| Crystal | Space group | System | Method | Remark | Minimum optical phonon frequency ω_min at the Γ point (imaginary modes negative) [1/cm] |
|---|---|---|---|---|---|
| rhombohedral InBP2 | R3m | - | PET-OMat-S (machine-learned potential) | - | 56.15 |
| orthorhombic TiC2O6 | C222 | - | optB88-vdW | - | -115.3 |
| cubic Ni-Cu compound NiCu2 | Fm-3m | at the lattice parameters of NiPt2 | r²SCAN | - | 118.2 |
| trigonal potassium platinum carbide K2PtC2 | P-3m1 | +1.5% (11-20) biaxial strain | PET-OMat-S (machine-learned potential) | - | 46.37 |
| trigonal ScAlBN3 | P3m1 | - | r²SCAN | - | -76.62 |
| bismuth indium bromide BiInBr6 | - | sheet, biaxial strain ε_∥ = +1.2% | GGA-PBEsol | - | 27.82 |
| rhombohedral molybdenum titanium nitride MoTiN2 | R-3m | - | PET-OMat-S (machine-learned potential) | - | -122.7 |
| trigonal Mg-Al compound MgAl2 | P-3m1 | at the lattice parameters of CdAl2 | PET-OMat-S (machine-learned potential) | - | 82.62 |
| moly disulfide | - | sheet, at the lattice parameters of MoSe2 | MS2 | - | 274.6 |
| rock-salt SrTe | Fm-3m | +1.6% biaxial strain in the (001) plane | GGA-PBE | - | 107.8 |
| In2NP | P-4m2 | - | PBE+D3(BJ) | - | 83.23 |
| graphite (carbon) | P63/mmc | +1% (0001) biaxial strain | LDA | doubtful | -62.93 |
| alpha-tin(II) oxide | P4/nmm | +2.4% (001) biaxial strain | PBE+D3(BJ) | - | 105.8 |
| hexagonal barium zirconium trisulfide | P63/mmc | - | SevenNet-0 (machine-learned potential) | - | -53.62 |
| FeCo3GeSi3 | R3 | - | PET-OMat-S (machine-learned potential) | - | 167.4 |
| tetragonal KGeI2Br | P4/mmm | - | AM05 | - | -74.79 |
| HfSTe | - | sheet, biaxial strain ε_∥ = -1.2% | GGA-PBEsol | - | 90.04 |
| MoAl2 | Fm-3m | - | SevenNet-l3i5 (machine-learned potential) | - | 198.4 |
| cubic iron magnesium tantalum oxide FeMg2TaO6 | Fm-3m | - | MACE-MPA-0 (machine-learned potential) | - | -306.5 |
| rhombohedral aluminum(III) oxide | R3m | - | PET-MAD-S 1.6+D3(BJ) (machine-learned potential) | - | 233.2 |
| orthorhombic titanium tungsten silicide TiWSi4 | F222 | - | PET-OMat-S (machine-learned potential) | - | 170.5 |
| orthorhombic hafnium titanium nitride Hf3Ti2N5 | Immm | - | PET-OMat-S (machine-learned potential) | - | 107.9 |
| monoclinic Ru-Pt-Ni compound Ru2PtNi | P2/m | - | GGA-PBE | - | 82.89 |
| trigonal cadmium zinc sulfide CdZn3S4 | P3m1 | - | Stillinger-Weber (force field) | - | 58.22 |